ordered Mg$_{0.6}$Cd$_{0.4}$O in I4/mmm, tetragonal, biaxially strained by +1.2% in the (100) plane by vdW-DF-cx => mean atomic volume 11.6 A^3/atom
BiIn$_2$SbTe$_6$, 2D form, uniaxial ε = -1% along the shortest lattice translation by MACE-MPA-0 (machine-learned potential) => strain-induced change in total energy 0.521 meV atom⁻¹, in-plane uniaxial stress (+ tensile, − compressive) -0.514 N/m
FeCo$_3$ in P-3m1, trigonal, P-3m1 chemical order, 25% hetero-pairs by PBE => theoretical density 8.695 g/cc, mean NN distance 2.472 Å, cell parameter a 2.494 Å, c lattice constant 16.49 Å
Cd$_4$ZnHgTe$_6$ in Pm, monoclinic, under uniaxial strain of +2.25% in the [010] direction by HSE06@PBE => computed band gap 1.06 eV
wurtzite zinc monoselenide by PBE+SOC => computed smallest valence-to-conduction band gap at the same k-point 1.262 eV; vs lab value: band gap = 2.83 eV (wurtzite, 300 K)
TaVGe$_2$ in R-3m, rhombohedral by PET-OMat-S (machine-learned potential) (remark: not the ground state) => G$_H$ 41.71 GPa, Young's modulus E in the Hill approximation 113.8 GPa, C11 195.7 GPa, C12 93.71 GPa, C13 128.7 GPa, C33 170.5 GPa
In$_5$BP$_2$As$_4$ in P1, triclinic by PBE => ΔE$_f$ -0.06 eV per atom
ordered Hf$_{0.5}$Zr$_{0.5}$SiO$_4$ in I-4m2, tetragonal, biaxially strained by +1.6% in the (001) plane by PBE => lattice strain perpendicular to the (001) planes -0.944 %